Calculations on aqueous [Zn(C5H7O2)2(H2O)2] (octahedral, singlet, ligand bound by 4 carbonyl O; ligand, in any protonation state: acetylacetonate) with B3LYP-D4/C-PCM with no outer waters yield a shortest bond length from Zn to the ligand's carbonyl O of 2.040 Å, a longest bond length from Zn to the ligand's carbonyl O of 2.067 Å, a shortest bond length from Zn to water of 2.236 Å and a longest bond length from Zn to water of 2.260 Å.